DFT results

According to DFT-HSE06, As on Si's site next to Sc on Si's site in 4H-SiC (P63mc) (in its lowest form at each charge) (remark: not checked against measurements) has a formation energy relative to the unstrained crystal at -1.5% hydrostatic volume strain, defect charge 0 of 254 meV, a formation energy relative to the unstrained crystal at +1.5% hydrostatic volume strain, defect charge 0 of -249 meV, a strain-induced shift in formation energy under -2% in-plane biaxial strain on (001), charge state q = 0 of 697 meV, a strain-induced shift in formation energy under +2% in-plane biaxial strain on (001), charge state q = 0 of -714 meV, a change in defect formation energy at -1% strain under uniaxial stress along [100] for charge state 0, most favorable orientation of 136 meV and a change in defect formation energy at +1% strain under uniaxial stress along [100] for charge state 0, most favorable orientation of -144 meV.
According to r2SCAN+rVV10//rev-vdW-DF2, SiH3N(CH3)2 adsorbed on Si-terminated tetragonal WSi2(112) precovered with 4.8 CH3 per nm² (1.24 nm² cell) (remark: the same calculation in rev-vdW-DF2 missed its lab check on clean surfaces; it binds differently on the clean surface) has a change in adsorption energy relative to the clean surface (positive = weaker binding) of 1.09 eV.
At the PBEsol ΔSCF on r2SCAN+rVV10 geometries level, an N atom (in C8H25N4Ti; bonded to H, 2 C and Ti; donating an H bond to O) of reacted Ti(NMe2)4 (turned into C8H25N4Ti (with H from the slab, on O)) on OH/NH-terminated β-Si3N4(0001) with 6.0 OH nm⁻² and 6.0 NH nm⁻² (adsorbed at an areal density of 0.67/nm²) (remark: not checked against measurements; the surface is metastable, as it has a lower form; other products may be lower) shows a N 1s CLS vs. N bonded to 2 C and Ti in gaseous tetrakis(dimethylamido)titanium(IV) of 2.64 eV.
At the DFT-HSE06 level, the O-B pair (O(N)–B(Si)) in sinoite (Si2N2O) (charge +1, spin 1/2, about C1 symmetry, nucleus: N with 3 Si at 1.70 to 1.75 Å, 2.72 Å from the atom with the most spin) shows a nitrogen-14 hyperfine interaction tensor eigenvalue closest to zero of 2.12 MHz, an intermediate-magnitude principal value of the ¹⁴N hyperfine tensor of 2.24 MHz, a ¹⁴N HFC tensor principal value of greatest magnitude of 10.9 MHz and a core-polarization correction to the ¹⁴N Fermi-contact hyperfine coupling of -2.74 MHz.